{"formula": "trigonal ordered W0.5Mo0.5S1.25Se0.75", "sg": "P3m1", "case": "biaxially strained by +2.4% in the (0001) plane", "xc": "PET-MAD-S 1.6+D3(BJ) (machine-learned potential)", "volume per atom [Å³ per atom]": 20}
{"formula": "orthorhombic FeWO3F2", "sg": "Cmcm", "xc": "DFT-r2SCAN", "magnetization M [μ_B/atom]": 0.0}
{"formula": "monoclinic ordered GeS0.5Te0.5", "sg": "Pm", "case": "biaxially strained by +0.8% in the (001) plane", "xc": "PET-OMat-S (machine-learned potential)", "volume per atom [Å³ per atom]": 27}
{"formula": "TaNbMoP3", "sg": "R3", "xc": "DFT-PBE", "mean density of states in a window of roughly ±0.2 eV centred on EF [states/eV per atom]": 0.419, "ħω_p (directional average) [eV]": 3.745, "intraband plasma frequency ωp (E ∥ ab) [eV]": 3.502, "intraband plasma frequency ωp (E ∥ c) [eV]": 4.187, "bulk resistivity × MFP, directional mean [10⁻¹⁶ Ω m²]": 15.63, "in-plane ρ0 × λ (⊥ c) [10⁻¹⁶ Ω m²]": 16.84}
{"formula": "orthorhombic Y2AlSi2", "sg": "Immm", "case": "uniaxial [010] strain of +3%", "xc": "DFT (LDA)", "mean density of states in a window of roughly ±0.2 eV centred on EF [states/eV per atom]": 0.490}
{"formula": "orthorhombic Co2ZrWO8", "sg": "Amm2", "xc": "DFT-HSE06", "remark": "not the ground state", "maximum local spin moment [μB]": 2.920}
{"formula": "trigonal EuGeN2", "sg": "P3m1", "xc": "DFT-PBEsol", "remark": "doubtful", "mean density of states in a window of roughly ±0.2 eV centred on EF [states/eV per atom]": 0.840, "spin polarization near the Fermi level [%]": 87.88}
{"formula": "tetragonal LaAuSi", "sg": "I41md", "xc": "SevenNet-0 (machine-learned potential)", "isotropic shear modulus μ (Hill approximation) [GPa]": 20.75, "VRH Young's modulus [GPa]": 57.77, "C11 [GPa]": 113.2, "C12 [GPa]": 69.54, "C13 [GPa]": 79.15, "C33 [GPa]": 124.0}